{"compound": "K2PdCl4", "space_group": "P4/mmm", "system": "antimony dopant on a palladium site, 1 of 4 replaced", "method": "PBEsol", "a [angstrom]": 7.105, "c-axis length [angstrom]": 4.027, "mean distance between the dopant and its 4 nearest neighbours [angstrom]": 2.632, "volumetric strain based on volume per atom [%]": 1.776}
{"compound": "BaSrBi", "space_group": "Imm2", "system": "(100) surface, 5.1 Å film", "method": "PBEsol", "surface energy σ [J m⁻²]": 0.35}
{"compound": "NaInTe2(1 0 1) slab", "space_group": "I4/mcm", "system": "5.4 Å slab", "method": "PBEsol+D3(BJ)", "remark": "doubtful: it includes the strain energy of another functional's geometry", "surface energy σ [J m⁻²]": 0.51}
{"compound": "Pt2Si3(0001) slab", "space_group": "P63/mmc", "system": "6.1 Å slab", "method": "revPBE+SOC", "vacuum work function [eV]": 4.11}
{"compound": "α-Si3N4", "space_group": "P31c", "method": "PBEsol", "remark": "doubtful: it includes the strain energy of another functional's geometry", "E_f [eV per atom]": -1.25, "experimental value": "formation enthalpy -828.9 kJ/mol (α)"}
{"compound": "Nb3N5(0 0 1) slab", "space_group": "Cmcm", "system": "15.5 Å slab", "method": "PBE", "theoretical minimum direct band gap [eV]": 0.999}
{"compound": "B2 FeRh", "space_group": "Pm-3m", "system": "(110) surface, 8.4 Å film", "method": "PBEsol", "magnetic moment [μ_B/atom]": 2.11}
{"compound": "SnSi2CGe2", "space_group": "I-4m2", "method": "r²SCAN", "remark": "doubtful", "average DOS within approximately ±0.2 eV of the Fermi level [states/eV per atom]": 0.270}
{"compound": "Cd2AsI", "space_group": "P3m1", "system": "2D form, 2L", "method": "PBE+D3(BJ)+SOC", "remark": "doubtful", "IP [eV]": 3.96}
{"compound": "Al6P4AsSb", "space_group": "Cm", "method": "PBEsol", "a [angstrom]": 14.73, "cell parameter along the b axis [angstrom]": 3.963, "c-axis length [angstrom]": 9.464}
{"compound": "Ba2CuHgS4", "space_group": "P4/mmm", "system": "phosphorus dopant on a sulfur site (5-fold site), 1 of 16 replaced", "method": "PBEsol", "substitution energy [eV]": 2.02}
{"compound": "CuMnO2", "space_group": "P-1", "system": "lithium dopant on a copper site, 1 of 8 replaced", "method": "r²SCAN", "theoretical width of the largest electronic gap close to EF [eV]": 0.849, "theoretical energy gap between occupied and unoccupied states [eV]": 0.849}
{"compound": "Mg2PCl", "space_group": "P-6m2", "method": "GLLB-SC", "hole effective mass (harmonic mean over directions) [m_e]": 0.797}
{"compound": "VCr2Se2Te4", "space_group": "C2/m", "system": "2D form, 1-layer-thick film", "method": "LDA", "remark": "doubtful", "vacuum work function [eV]": 5.07}
{"compound": "YScO3", "space_group": "R32", "system": "chlorine dopant on an oxygen site (site 1 of 2), 1 of 18 replaced", "method": "LDA", "remark": "doubtful: it includes the strain energy of another functional's geometry", "substitution energy [eV]": 4.18}
{"compound": "LaY2(11-20) slab", "space_group": "P-6m2", "system": "7.2 Å slab", "method": "PBEsol", "surface energy σ [J m⁻²]": 1.00}